crystal  case  method  remark  qTS(Zn) of the reacting atom (Bader) [e]  qTS(F) of the reacting atom (Bader) [e]  qTS(B) of the reacting atom (Bader) [e]  qTS(I) of the reacting atom (Bader) [e]
fluorinated hexagonal wurtzite (P6_3mc) ZnO(101̄0) with 11.9 F/nm²  ligand transfer F* + BI3 → I* + BFI2, which hands I to a top Zn atom (originally bonded to 4 F and 1 O), 1.34 nm² cell  r²SCAN+rVV10  the surface is metastable, as it has a lower form  1.42  -0.88  1.27  -0.33